{"compound": "bare NiSi(010) slab cut from the Pnma cell with b as its shortest edge", "system": "reaction MoO2Cl2 → MoO2Cl2* (between the inhibitors) at a full inhibitor layer of butanethiol (bound by BuSH → C4H9S* + H*; 4.4 per nm²), less one molecule per cell,, 1.13 nm² cell, gas at 10 Pa", "method": "transition-state theory on rev-vdW-DF2//r2SCAN+rVV10", "remark": "not checked against measurements; from a constrained structure, not a true saddle; the reference layer relaxed to a lower form; the slab has a lower form; the top may be a constrained point on the way into the layer; with estimated vibrations", "log10[k(400 °C)/s⁻¹] for the adsorbed precursor state reacting": 8.7}